FeCo2InN [P4/mmm] | r2SCAN | elastic stiffness constant C11 327 GPa | elastic stiffness constant C12 142 GPa | elastic stiffness constant C13 123 GPa | elastic stiffness constant C33 403 GPa | elastic stiffness constant C44 76.6 GPa | elastic stiffness constant C66 106 GPa
C2H4N6O [Pnn2, #34] | HSE06 | computed energy band gap 4.94 eV
CuCdSe2O6 [P21/c, #14] | r²SCAN shifted to the HSE06 gap | index of refraction along b at a wavelength of 589 nm 1.84 | refractive index for 589 nm light polarised at an angle of 20° to the a-axis 1.90 | refractive index (589 nm, 17° from c) 1.94
Co4La8Ba [I4/m, #87] | r2SCAN | closest La–Co contact distance 2.63 Å | closest Ba–La contact distance 4.08 Å